Computed values

With rMS-RPBEl, we obtain for Pt$_{10}$CdSbSi$_{2}$ (space group I4/mmm) a cell volume per atom of 15.7 Å³ per atom.

With MS-PBEl, we obtain for a neutral Pt vacancy (site 2 of 5) in Mg3WPt12 (space group P4/mmm) (32-atom cell) a near-Fermi-level density of states (DOS, window half-width ≈ 0.4 eV) of 0.649 states/eV per atom.

Calculations on the (110) surface of Zr2RuPd (space group P4/mmm) (6.8 Å film) with PET-OMat-S (machine-learned potential) yield a surface energy of 1.42 J/m².

With LDA, we obtain for the (100) surface of Pb3Sn2Se2Te3 (space group C2/m) (19.1 Å film) an ionization potential of 4.56 eV.

With SCAN+rVV10, we obtain for Au$_{2}$Cu$_{3}$Al$_{2}$(001) (space group C2/m) (d$_{slab}$ = 18.9 Å) a near-Fermi-level density of states (DOS, window half-width ≈ 0.2 eV) of 0.307 states/eV per atom.

With HSE06, we obtain for a Se$_\text{P}$[0] center in La$_{3}$PSe$_{2}$ (space group C2/m) (supercell size: 36 atoms) a near-Fermi-level density of states (DOS, window half-width ≈ 0.4 eV) of 0.380 states/eV per atom.

Calculations on an atomically thin sheet of SrS$_{2}$O$_{6}$ (space group R3) (3 layers thick) with rVV10 (remark: doubtful) yield an ionization potential of 8.04 eV.

Calculations on W$_{2}$B (space group I4/mcm) with r2SCAN+rVV10 yield a near-Fermi-level density of states (DOS, window half-width ≈ 0.4 eV) of 0.503 states/eV per atom.